{"formula": "a Wulff-shaped particle of brookite (Pbca) TiO2", "case": "with water at a chemical potential of -1.0 eV from a free molecule's energy at 0 K, from bulk and surface energies alone", "xc": "one-shot HSE06 on r2SCAN+rVV10 orbitals and geometries", "remark": "the same calculation in r2SCAN+rVV10 missed its lab check; probably wrong, as the bulk phases come out in the wrong order", "equivalent sphere diameter above which it is more stable than the rutile (P42/mnm) phase (at that phase's density) [nm]": 4.8}